With r²SCAN, we obtain for Y3Sc3ReTe2 (P-62m) a reflectivity for light of wavelength 450 nm of 42 %, a reflectivity for light of wavelength 550 nm of 49 %, a reflectivity for light of wavelength 633 nm of 52 % and a reflectivity for light of wavelength 650 nm of 53 %. Calculations on SrCuSn2Se4 (Cmcm) with r2SCAN+rVV10 yield a reflectivity for light of wavelength 450 nm of 44 %, a reflectivity for light of wavelength 550 nm of 38 %, a reflectivity for light of wavelength 633 nm of 32 % and a reflectivity for light of wavelength 650 nm of 31 %. With r²SCAN, we obtain for orthorhombic RuIr3Si2 (ruthenium iridium silicide) (Pmc21) a reflectivity for light of wavelength 450 nm of 53 %, a reflectivity for light of wavelength 550 nm of 54 %, a reflectivity for light of wavelength 633 nm of 55 % and a reflectivity for light of wavelength 650 nm of 56 %. With r²SCAN, we obtain for orthorhombic TbRhGe (terbium rhodium germanide) (Pnma) a reflectivity for light of wavelength 450 nm of 43 %, a reflectivity for light of wavelength 550 nm of 46 %, a reflectivity for light of wavelength 633 nm of 44 % and a reflectivity for light of wavelength 650 nm of 43 %. Calculations on tetragonal Sr-Mg-Pd-Zn compound Sr2MgPd3Zn4 (P-4m2) with r²SCAN yield a reflectivity for light of wavelength 450 nm of 56 %, a reflectivity for light of wavelength 550 nm of 71 %, a reflectivity for light of wavelength 633 nm of 73 % and a reflectivity for light of wavelength 650 nm of 74 %. With r²SCAN, we obtain for cubic Mg-Zr-Ru-Pt compound MgZrRuPt (F-43m) a reflectivity for light of wavelength 450 nm of 45 %, a reflectivity for light of wavelength 550 nm of 47 %, a reflectivity for light of wavelength 633 nm of 48 % and a reflectivity for light of wavelength 650 nm of 46 %. Calculations on hexagonal SrPt4B (strontium platinum boride) (P6/mmm) with r²SCAN yield a reflectivity for light of wavelength 450 nm of 49 %, a reflectivity for light of wavelength 550 nm of 57 %, a reflectivity for light of wavelength 633 nm of 57 % and a reflectivity for light of wavelength 650 nm of 56 %. Calculations on tetragonal Hf-Ir compound Hf2Ir (I4/mcm) with r²SCAN yield a reflectivity for light of wavelength 450 nm of 51 %, a reflectivity for light of wavelength 550 nm of 49 %, a reflectivity for light of wavelength 633 nm of 54 % and a reflectivity for light of wavelength 650 nm of 54 %. With r²SCAN, we obtain for monoclinic Mg-Ag-Au compound Mg3Ag2Au2 (C2/m) a reflectivity for light of wavelength 450 nm of 76 %, a reflectivity for light of wavelength 550 nm of 73 %, a reflectivity for light of wavelength 633 nm of 74 % and a reflectivity for light of wavelength 650 nm of 76 %. Calculations on monoclinic Ba2Pd6BiSb (barium palladium bismuth antimonide) (C2/m) with r2SCAN+rVV10 yield a reflectivity for light of wavelength 450 nm of 50 %, a reflectivity for light of wavelength 550 nm of 48 %, a reflectivity for light of wavelength 633 nm of 51 % and a reflectivity for light of wavelength 650 nm of 51 %. Calculations on CuSeS (P213) with r²SCAN yield a reflectivity for light of wavelength 450 nm of 37 %, a reflectivity for light of wavelength 550 nm of 25 %, a reflectivity for light of wavelength 633 nm of 11 % and a reflectivity for light of wavelength 650 nm of 10 %. With r²SCAN, we obtain for tetragonal LaScRhSi2 (lanthanum scandium rhodium silicide) (I-4m2) a reflectivity for light of wavelength 450 nm of 49 %, a reflectivity for light of wavelength 550 nm of 52 %, a reflectivity for light of wavelength 633 nm of 52 % and a reflectivity for light of wavelength 650 nm of 50 %. Calculations on Sc6Ga2Al (P-62m) with r²SCAN yield a reflectivity for light of wavelength 450 nm of 45 %, a reflectivity for light of wavelength 550 nm of 52 %, a reflectivity for light of wavelength 633 nm of 56 % and a reflectivity for light of wavelength 650 nm of 56 %. Calculations on Ti4InC2Bi (P-6m2) with r²SCAN yield a reflectivity for light of wavelength 450 nm of 41 %, a reflectivity for light of wavelength 550 nm of 52 %, a reflectivity for light of wavelength 633 nm of 55 % and a reflectivity for light of wavelength 650 nm of 56 %. Calculations on Mg14GaSn (Amm2) with r²SCAN yield a reflectivity for light of wavelength 450 nm of 88 %, a reflectivity for light of wavelength 550 nm of 88 %, a reflectivity for light of wavelength 633 nm of 87 % and a reflectivity for light of wavelength 650 nm of 87 %. Calculations on monoclinic Sc-Pd-Cu compound Sc4Pd2Cu3 (C2/m) with r²SCAN yield a reflectivity for light of wavelength 450 nm of 38 %, a reflectivity for light of wavelength 550 nm of 40 %, a reflectivity for light of wavelength 633 nm of 53 % and a reflectivity for light of wavelength 650 nm of 55 %. Calculations on LaCuSn (F-43m) with r²SCAN yield a reflectivity for light of wavelength 450 nm of 45 %, a reflectivity for light of wavelength 550 nm of 44 %, a reflectivity for light of wavelength 633 nm of 46 % and a reflectivity for light of wavelength 650 nm of 47 %. With r²SCAN, we obtain for tetragonal Ni12SnSb3 (nickel tin antimonide) (P4/mmm) a reflectivity for light of wavelength 450 nm of 46 %, a reflectivity for light of wavelength 550 nm of 58 %, a reflectivity for light of wavelength 633 nm of 66 % and a reflectivity for light of wavelength 650 nm of 66 %. Calculations on tetragonal Mg-W-Ni compound MgWNi6 (P4/mmm) with r²SCAN yield a reflectivity for light of wavelength 450 nm of 65 %, a reflectivity for light of wavelength 550 nm of 64 %, a reflectivity for light of wavelength 633 nm of 67 % and a reflectivity for light of wavelength 650 nm of 67 %. With r²SCAN, we obtain for Cu2AgAu2Ga2 (C2/m) a reflectivity for light of wavelength 450 nm of 59 %, a reflectivity for light of wavelength 550 nm of 71 %, a reflectivity for light of wavelength 633 nm of 76 % and a reflectivity for light of wavelength 650 nm of 77 %. Calculations on cubic Laves phase CePt2 with r²SCAN yield a reflectivity for light of wavelength 450 nm of 58 %, a reflectivity for light of wavelength 550 nm of 53 %, a reflectivity for light of wavelength 633 nm of 59 % and a reflectivity for light of wavelength 650 nm of 60 %. With r²SCAN, we obtain for tetragonal Ta-W-Ga compound Ta2WGa2 (P4/mbm) a reflectivity for light of wavelength 450 nm of 47 %, a reflectivity for light of wavelength 550 nm of 48 %, a reflectivity for light of wavelength 633 nm of 50 % and a reflectivity for light of wavelength 650 nm of 50 %. Calculations on ZrTi (Pmc21) with r²SCAN yield a reflectivity for light of wavelength 450 nm of 60 %, a reflectivity for light of wavelength 550 nm of 60 %, a reflectivity for light of wavelength 633 nm of 59 % and a reflectivity for light of wavelength 650 nm of 60 %. With r²SCAN, we obtain for tetragonal Sc-Pd-Bi compound ScPd6Bi (P4/mmm) a reflectivity for light of wavelength 450 nm of 61 %, a reflectivity for light of wavelength 550 nm of 59 %, a reflectivity for light of wavelength 633 nm of 57 % and a reflectivity for light of wavelength 650 nm of 57 %. With r²SCAN, we obtain for triclinic RhSi4P4 (P1) a reflectivity for light of wavelength 450 nm of 42 %, a reflectivity for light of wavelength 550 nm of 32 %, a reflectivity for light of wavelength 633 nm of 25 % and a reflectivity for light of wavelength 650 nm of 24 %. With r²SCAN, we obtain for tetragonal Ba-Mg-Ag compound BaMg2Ag2 (I4/mmm) a reflectivity for light of wavelength 450 nm of 68 %, a reflectivity for light of wavelength 550 nm of 73 %, a reflectivity for light of wavelength 633 nm of 73 % and a reflectivity for light of wavelength 650 nm of 74 %. With r²SCAN, we obtain for tetragonal BaRh2AsP (I4mm) a reflectivity for light of wavelength 450 nm of 36 %, a reflectivity for light of wavelength 550 nm of 37 %, a reflectivity for light of wavelength 633 nm of 37 % and a reflectivity for light of wavelength 650 nm of 39 %. With r²SCAN, we obtain for Zr4CoRu3 (P4/mmm) a reflectivity for light of wavelength 450 nm of 49 %, a reflectivity for light of wavelength 550 nm of 49 %, a reflectivity for light of wavelength 633 nm of 51 % and a reflectivity for light of wavelength 650 nm of 52 %. Calculations on tetragonal Sr2PtAgN (strontium platinum silver nitride) (P4/mmm) with r²SCAN yield a reflectivity for light of wavelength 450 nm of 45 %, a reflectivity for light of wavelength 550 nm of 43 %, a reflectivity for light of wavelength 633 nm of 44 % and a reflectivity for light of wavelength 650 nm of 44 %. With r2SCAN+rVV10, we obtain for tetragonal Nb-Bi compound NbBi2 (I4/mcm) a reflectivity for light of wavelength 450 nm of 53 %, a reflectivity for light of wavelength 550 nm of 54 %, a reflectivity for light of wavelength 633 nm of 53 % and a reflectivity for light of wavelength 650 nm of 52 %. With r²SCAN, we obtain for NaPd3Sn2 (P6mm) a reflectivity for light of wavelength 450 nm of 52 %, a reflectivity for light of wavelength 550 nm of 54 %, a reflectivity for light of wavelength 633 nm of 56 % and a reflectivity for light of wavelength 650 nm of 58 %. Calculations on La3Ga4Cl (I4/mcm) with r²SCAN yield a reflectivity for light of wavelength 450 nm of 51 %, a reflectivity for light of wavelength 550 nm of 51 %, a reflectivity for light of wavelength 633 nm of 51 % and a reflectivity for light of wavelength 650 nm of 51 %.